{"formula": "otherwise hydrogen-saturated 2×1 silicon (001) surface", "case": "band of the scissor of SiH2 bonded to Cl and Si (one mode per cell) at the reacting site after the step SiH2Cl2(g) → SiH2Cl* + Cl* (at the two atoms of one dimer (bare Si and bare Si)), 2.4 nm² supercell", "xc": "DFT-PBEsol", "remark": "not checked against measurements; the product may have lower forms", "infrared intensity (per cell, field normal to the surface) [km/mol]": 7.8}
{"formula": "SiO2 (amorphous, surface OH: 4.1 nm⁻²)", "case": "band of the antisymmetric Si-O stretch of O bonded to two Si (one mode per cell) at the reacting site after the step O-H* + Si(nPr)(OMe)3 → O-Si(nPr)(OMe)2* + MeOH, 1.5 nm² supercell", "xc": "DFT-PBEsol", "remark": "not checked against measurements; one small patch, and a learned potential made the glass; the product may have lower forms", "infrared intensity (per cell, field normal to the surface) [km/mol]": 62}